formula; case; method; remark; average bond length around Sn [Å]; off-centre displacement of tin [Å]; avg. NN bond length of the replaced host atom (undoped) [Å]
bulk GaAs (F-43m) in which Sn substitutes for 6.25% of the As (N_Sn = 1.4×10²¹ cm⁻³); periodic dopant array, charge state q = 0, cell fixed to the undoped r2SCAN lattice, local symmetry -43m; DFT (r2SCAN); not checked against measurements; 2.554; 0.00; 2.454